Calculated properties

a ScGe contact on CdTe(001) was studied in r²SCAN with HSE06 band edges (remark: this method failed its lab check), where its φBn equals -0.01 eV and its φBp equals 1.25 eV.

an orthorhombic Mg₂SiO₄(101)/tetragonal Cu₂CdGeSe₄(001) junction was studied in r²SCAN+rVV10, where its work of separation (WoS) equals 0.86 J/m2, its minimum distance across the interface d_min equals 1.91 Å and its interface dipole (ID) equals -0.76 eV.

a trigonal SiO₂(101̄0)/cubic Ir(111) junction was studied in r²SCAN+rVV10 (remark: an idealized interface; this method failed its lab check), where its frozen-ion inverse interfacial capacitance equals -3.3 m²/F and its clamped-ion EOT penalty equals -1.1 Å.

a NiAs-type RhTe(101̄0)/trigonal Ag₂F(101̄0) junction was studied in r²SCAN+rVV10, where its work of separation (WoS) equals 1.26 J/m2, its minimum distance across the interface d_min equals 2.71 Å and its contact potential equals -0.13 eV.

Within r²SCAN, Ge-for-Si substitution at the C49-TiSi₂(010)//Si(001) interface (at a coverage of 1.69 × 10¹⁴ atoms cm⁻²) (remark: the contact is strongly strained; an idealized interface; this method failed its lab check) is found to have a total energy with the impurity replacing Si in the interior of Si minus that with it at the main interface site of 0.15 eV, an energy at the substitutional site in the sixth Si atomic layer relative to the main interface site of 0.15 eV, a substitutional impurity energy in the third atomic plane of silicon, referenced to the principal interface site of 0.12 eV, an E_rel (substitutional, Si atomic layer 2, main interface site = 0) of 0.11 eV, a substitutional impurity energy in the first atomic plane of silicon, referenced to the principal interfacial site of 0.14 eV and a ΔE (Si-substitutional, 1st atomic layer of C49-TiSi₂, vs. main interface site) of 0.00 eV.

Within r²SCAN+rVV10, P63/mmc Zr(10-10) on Ia-3 Sc2O3(100) (remark: this method failed a lab check: work of separation) is found to have a work of separation (WoS) of 2.50 J/m2.

Within r²SCAN, MoZr on a-SiO₂ (remark: a learned potential made the glass) is found to have an effective work function of 3.576 eV and a separated-electrode WF of 3.331 eV.

Within r²SCAN+rVV10 with HSE06 band edges, Pbcm PbO(100) on Pnma GeS(100) is found to have a valence band step from GeS to PbO of -0.46 eV and a conduction band step from GeS to PbO of 0.75 eV.

Within r²SCAN, a Mo₂N contact on InGaP₂(001) is found to have an areal energy density of the interface of 1.09 J/m2.

Within r²SCAN+rVV10, Fm-3m ScSe(100) on R-3m CdCN2(01-12) is found to have a minimum distance across the interface d_min of 2.15 Å and an interface dipole (ID) of 0.35 eV.

an YSb contact on ZnSe(001) was studied in r²SCAN, where its areal energy density of the interface equals -0.33 J/m2.

Zr(0001) on top of LaOCl(001) was studied in r²SCAN+rVV10 with HSE06 band edges, where its φBn equals 0.96 eV.